DFT results

LaRhAsO (P4/nmm, tetragonal), (100) slab, d_slab = 4.1 Å by HSE06 hybrid DFT => work function 4.35 eV
Ti2VGe2 (P4/mbm, tetragonal), (101) slab, d_slab = 7.7 Å by r2SCAN meta-GGA => work function 4.07 eV
CuZn2Al (Pmmn, orthorhombic), (100) slab, d_slab = 8.6 Å by HSE06 hybrid DFT => work function 4.46 eV
Mg2SeI2, neutral V_Mg center in a sheet, 35-atom supercell by TASK => work function 6.65 eV